First-principles data

| crystal | case | method | remark | Cu–N(ring) distance [angstrom] | shortest Cu–Ow bond distance [angstrom] | longest Cu–water bond distance [angstrom] |
|---|---|---|---|---|---|---|
| neutral complex [Cu(CHN₄)(H₂O)₂] in water | T-shaped, singlet, ligand bound by 1 ring N; ligand, in any protonation state: tetrazolate | B3LYP-D4/C-PCM with no outer waters | a structure keeps a stray imaginary mode | 1.898 | 1.943 | 2.545 |
| [Cu(C₂H₃N₃)(H₂O)₅]²⁺ dissolved in water | octahedral, doublet, ligand bound by 1 ring N, protonated at ring N; ligand, in any protonation state: 1,2,3-triazole | B3LYP-D4/C-PCM with no outer waters | - | 1.985 | 2.017 | 2.315 |